Calculated properties

crystal, system, functional, remark, result
"indium gallium oxide (amorphous, 1 In per 2 Ga)", "O atom (neighbours Ga at 1.84 Å (which has 4 O), Ga at 1.88 Å (4 O), Ga at 2.00 Å (6 O)), no defects, quench #8, broadening = 1 eV, energy calibrated to expt. ZnO peak", r2SCAN with half a core hole, such values missed their lab check; a learned potential made the glass, O K-edge absorption onset at a cross section of 0.25 Mb 533.05 eV; O K-edge XAS centroid (528–548 eV) 539.20 eV; position of the 1st of 2 absorption peaks at the O K edge 535.8 eV; O K-edge XAS peak position (peak 2 of 2) 539.9 eV
"gallium zinc oxide (amorphous, 1 Ga per 5 Zn)", "O atom (neighbours Ga at 1.85 Å (which has 4 O), Zn at 1.91 Å (4 O), Zn at 1.98 Å (3 O); 2.44 Å from the defect) at an O vacancy (charge 0; the missing O was bonded to 1 Ga and 3 Zn; nearest metals Zn at 1.3 Å, Zn at 1.6 Å, Zn at 1.8 Å, Ga at 2.3 Å and Zn at 3.3 Å), broadening width 1 eV, energies corrected to reproduce the experimental peak in ZnO", LAK with a full core hole on r2SCAN geometries, such values missed their lab check; a learned potential made the glass, O K-edge absorption onset at a cross section of 0.25 Mb 531.85 eV; O K-edge XAS centroid (528–548 eV) 538.63 eV; position of the 1st of 3 absorption peaks at the O K edge 534.9 eV; O K-edge XAS peak position (peak 2 of 3) 543.8 eV; O K-edge XAS peak energy E_peak (3rd of 3) 545.7 eV
amorphous InGaZnO4 of low density (5.24 g/cm³), "O atom (neighbours Zn at 2.00 Å (which has 4 O), In at 2.04 Å (4 O), In at 2.08 Å (5 O)), defect-free, quenched sample 8, 1 eV broadening, energy scale calibrated to ZnO's measured peak", r2SCAN with a full core hole, such values missed their lab check; a learned potential made the glass, O K-edge absorption onset at a cross section of 0.25 Mb 530.98 eV; O K-edge XAS centroid (528–548 eV) 538.33 eV; position of the 1st of 3 absorption peaks at the O K edge 532.7 eV; O K-edge XAS peak position (peak 2 of 3) 534.4 eV; O K-edge XAS peak energy E_peak (3rd of 3) 539.5 eV
amorphous In-Ga-Zn oxide (In:Ga:Zn = 5:1:6), "O atom (neighbours In at 2.09 Å (which has 6 O), In at 2.10 Å (6 O), In at 2.23 Å (6 O)), defect-free, quenched sample 6, 1 eV broadening, energy scale calibrated to ZnO's measured peak", LAK with a full core hole on r2SCAN geometries, such values missed their lab check; a learned potential made the glass, O K-edge absorption onset at a cross section of 0.25 Mb 531.06 eV; O K-edge XAS centroid (528–548 eV) 538.17 eV; position of the 1st of 4 absorption peaks at the O K edge 532.8 eV; O K-edge XAS peak position (peak 2 of 4) 536.3 eV; O K-edge XAS peak energy E_peak (3rd of 4) 538.6 eV; O K-edge XAS peak position (4th of 4 peaks) 545.3 eV
amorphous In-Ga-Zn oxide (In:Ga:Zn = 1:1:2), "O atom (neighbours Zn at 1.97 Å (which has 4 O), Zn at 2.03 Å (4 O), In at 2.08 Å (5 O), In at 2.15 Å (5 O)), defect-free, quenched sample 8, 1 eV broadening, energy scale calibrated to ZnO's measured peak", r2SCAN with a full core hole, such values missed their lab check; a learned potential made the glass, O K-edge absorption onset at a cross section of 0.25 Mb 531.68 eV; O K-edge XAS centroid (528–548 eV) 538.59 eV; position of the 1st of 3 absorption peaks at the O K edge 534.5 eV; O K-edge XAS peak position (peak 2 of 3) 538.6 eV; O K-edge XAS peak energy E_peak (3rd of 3) 543.0 eV
"amorphous mixed oxide of indium, gallium and zinc in the atomic proportions 4:2:3", "O atom (neighbours Ga at 1.91 Å (which has 5 O), Ga at 2.13 Å (5 O), Ga at 2.23 Å (5 O), In at 2.25 Å (5 O)), no defects, quench #6, broadening = 1 eV, energy calibrated to expt. ZnO peak", r2SCAN with a full core hole, such values missed their lab check; a learned potential made the glass, O K-edge absorption onset at a cross section of 0.25 Mb 532.21 eV; O K-edge XAS centroid (528–548 eV) 538.36 eV; position of the 1st of 2 absorption peaks at the O K edge 534.5 eV; O K-edge XAS peak position (peak 2 of 2) 540.7 eV
"indium gallium oxide (amorphous, 1 In per 1 Ga)", "O atom (neighbours Ga at 1.82 Å (which has 4 O), Ga at 1.86 Å (5 O), In at 2.09 Å (5 O)), no defects, quench #6, broadening = 1 eV, energy calibrated to expt. ZnO peak", r2SCAN with a full core hole, such values missed their lab check; a learned potential made the glass, O K-edge absorption onset at a cross section of 0.25 Mb 532.89 eV; O K-edge XAS centroid (528–548 eV) 538.55 eV; position of the 1st of 2 absorption peaks at the O K edge 537.0 eV; O K-edge XAS peak position (peak 2 of 2) 544.6 eV
"indium zinc oxide (amorphous, 1 In per 3 Zn)", "O atom (neighbours Zn at 1.90 Å (which has 4 O), Zn at 2.01 Å (4 O), Zn at 2.02 Å (4 O), In at 2.08 Å (5 O); 2.39 Å from the defect) at an O vacancy (charge +2; the missing O was bonded to 2 In and 2 Zn; nearest metals Zn at 2.1 Å, Zn at 2.5 Å, In at 2.5 Å, Zn at 2.9 Å and In at 2.9 Å), broadening width 1 eV, energies corrected to reproduce the experimental peak in ZnO", r2SCAN with a full core hole, such values missed their lab check; a learned potential made the glass; includes a lasting rearrangement of the glass, O K-edge absorption onset at a cross section of 0.25 Mb 531.88 eV; O K-edge XAS centroid (528–548 eV) 538.77 eV; position of the 1st of 4 absorption peaks at the O K edge 533.2 eV; O K-edge XAS peak position (peak 2 of 4) 534.7 eV; O K-edge XAS peak energy E_peak (3rd of 4) 538.0 eV; O K-edge XAS peak position (4th of 4 peaks) 543.3 eV
"amorphous mixed oxide of indium, gallium and zinc in the atomic proportions 1:4:1", "O atom (neighbours Ga at 1.91 Å (which has 5 O), In at 2.13 Å (5 O), In at 2.16 Å (6 O)), no defects, quench #4, broadening = 1 eV, energy calibrated to expt. ZnO peak", r2SCAN with half a core hole, such values missed their lab check; a learned potential made the glass, O K-edge absorption onset at a cross section of 0.25 Mb 531.25 eV; O K-edge XAS centroid (528–548 eV) 538.87 eV; position of the 1st of 3 absorption peaks at the O K edge 533.0 eV; O K-edge XAS peak position (peak 2 of 3) 540.8 eV; O K-edge XAS peak energy E_peak (3rd of 3) 543.2 eV
amorphous In-Ga oxide (In:Ga = 2:1), "O atom (neighbours Ga at 1.87 Å (which has 5 O), In at 2.19 Å (5 O), In at 2.19 Å (6 O)), defect-free, quenched sample 3, 1 eV broadening, energy scale calibrated to ZnO's measured peak", r2SCAN with a full core hole, such values missed their lab check; a learned potential made the glass, O K-edge absorption onset at a cross section of 0.25 Mb 531.59 eV; O K-edge XAS centroid (528–548 eV) 538.22 eV; position of the 1st of 3 absorption peaks at the O K edge 533.3 eV; O K-edge XAS peak position (peak 2 of 3) 536.1 eV; O K-edge XAS peak energy E_peak (3rd of 3) 537.4 eV
"indium zinc oxide (amorphous, 5 In per 1 Zn)", "O atom (neighbours Zn at 2.00 Å (which has 4 O), In at 2.14 Å (5 O), In at 2.19 Å (5 O), In at 2.23 Å (7 O)), no defects, quench #3, broadening = 1 eV, energy calibrated to expt. ZnO peak", LAK with a full core hole on r2SCAN geometries, such values missed their lab check; a learned potential made the glass, O K-edge absorption onset at a cross section of 0.25 Mb 531.69 eV; O K-edge XAS centroid (528–548 eV) 538.35 eV; position of the 1st of 3 absorption peaks at the O K edge 533.7 eV; O K-edge XAS peak position (peak 2 of 3) 538.4 eV; O K-edge XAS peak energy E_peak (3rd of 3) 546.7 eV
"amorphous mixed oxide of indium, gallium and zinc in the atomic proportions 2:3:1", "O atom (neighbours Ga at 1.88 Å (which has 4 O), In at 2.13 Å (5 O), In at 2.17 Å (6 O); 2.78 Å from the defect) at an O vacancy (charge +2; the missing O was bonded to 2 In, 1 Ga and 1 Zn; nearest metals In at 2.0 Å, Zn at 2.0 Å, In at 2.4 Å, Ga at 2.6 Å and Ga at 3.6 Å), broadening width 1 eV, energies corrected to reproduce the experimental peak in ZnO", LAK with a full core hole on r2SCAN geometries, such values missed their lab check; a learned potential made the glass, O K-edge absorption onset at a cross section of 0.25 Mb 531.27 eV; O K-edge XAS centroid (528–548 eV) 538.41 eV; position of the 1st of 4 absorption peaks at the O K edge 532.9 eV; O K-edge XAS peak position (peak 2 of 4) 535.0 eV; O K-edge XAS peak energy E_peak (3rd of 4) 537.9 eV; O K-edge XAS peak position (4th of 4 peaks) 545.0 eV